{"formula": "Pd8Ge2Te", "sg": "C2/m, #12", "xc": "DFT (r2SCAN)", "magnetic moment [μB per atom]": 0.0}
{"formula": "Sc5Ga3", "sg": "I4/mcm, #140", "xc": "r²SCAN+rVV10", "remark": "the magnetic order is undecided", "magnetic moment [μB per atom]": 0.1}
{"formula": "Cu2MgIn2S5", "sg": "C2221", "xc": "DFT (r2SCAN)", "magnetic moment [μB per atom]": 0.0}
{"formula": "TlU3O9", "sg": "P6/mmm, #191", "xc": "DFT (r2SCAN)", "remark": "the magnetic order is undecided", "magnetic moment [μB per atom]": 0.1}
{"formula": "Au4SnP10", "sg": "R3m, #160", "xc": "DFT (r2SCAN)", "magnetic moment [μB per atom]": 0.0}
{"formula": "ZrNiGe2", "sg": "Cmcm, #63", "xc": "DFT (r2SCAN)", "magnetic moment [μB per atom]": 0.0}
{"formula": "Mg3Pt2Ga", "sg": "Fd-3m, #227", "xc": "DFT (r2SCAN)", "magnetic moment [μB per atom]": 0.0}
{"formula": "Ba3ScBi3", "sg": "Cmce, #64", "xc": "r²SCAN+rVV10", "magnetic moment [μB per atom]": 0.0}
{"formula": "antimony selenide (Sb2Se3)", "sg": "Pnma, #62", "xc": "HSE06+D3", "magnetic moment [μB per atom]": 0.0}
{"formula": "barium hexafluorosilicate (BaSiF6)", "sg": "F-43m, #216", "xc": "DFT (r2SCAN)", "magnetic moment [μB per atom]": 0.0}
{"formula": "Sr2CdSbP", "sg": "Cmc21, #36", "xc": "DFT (r2SCAN)", "magnetic moment [μB per atom]": 0.0}
{"formula": "Co3O2F4", "sg": "P21/c, #14", "xc": "r²SCAN+rVV10", "magnetic moment [μB per atom]": 0.0}
{"formula": "frohbergite (iron ditelluride)", "xc": "DFT (r2SCAN)", "magnetic moment [μB per atom]": 0.0}
{"formula": "NaNpO4", "sg": "Cmmm", "xc": "DFT (r2SCAN)", "magnetic moment [μB per atom]": 0.0}
{"formula": "BaPd3Cu2", "sg": "P6/mmm", "xc": "DFT (r2SCAN)", "magnetic moment [μB per atom]": 0.0}
{"formula": "Ti15Sn8SiO48", "sg": "C2, #5", "xc": "r²SCANh", "magnetic moment [μB per atom]": 0.0}
{"formula": "Zn16PtSi15O48", "sg": "P1, #1", "xc": "DFT (r2SCAN)", "magnetic moment [μB per atom]": 0.0}
{"formula": "Ca3GeN3", "sg": "R-3, #148", "xc": "r²SCAN+rVV10", "magnetic moment [μB per atom]": 0.0}
{"formula": "PrPd2In", "sg": "P63/mmc, #194", "xc": "DFT (r2SCAN)", "remark": "4f moments left out", "magnetic moment [μB per atom]": 0.0}
{"formula": "rhombohedral germanium selenide", "xc": "r²SCAN+rVV10", "magnetic moment [μB per atom]": 0.0}
{"formula": "SiB6", "sg": "R-3m", "xc": "DFT (r2SCAN)", "magnetic moment [μB per atom]": 0.1}
{"formula": "K2BiCl5", "sg": "Pnma, #62", "xc": "HSEsol", "magnetic moment [μB per atom]": 0.0}
{"formula": "Al4TiO8", "sg": "C2/m, #12", "xc": "DFT (r2SCAN)", "magnetic moment [μB per atom]": 0.0}
{"formula": "anti-Ruddlesden-Popper Ca4Sb2O", "xc": "hybrid DFT (HSE06)", "magnetic moment [μB per atom]": 0.0}